crystal	method	length of the reacting Sc–Cl bond in the first reactant [angstrom]	Mayer bond order of the first reactant's reacting scandium–chlorine bond	Sc partial charge in the first reactant (Hirshfeld scheme) [e]	Zn–C interatomic distance for the bond undergoing reaction in the second reactant [angstrom]	Zn–C Mayer bond order in the second reactant (reacting bond)	Hirshfeld (stockholder) charge of zinc in the second reactant [e]
the gas-phase ligand exchange Sc(C2H5)Cl2 + Zn(C2H5)2 → Sc(C2H5)2Cl + Zn(C2H5)Cl	ωB97X-D3(BJ)	2.30	1.01	0.61	1.96	0.97	0.48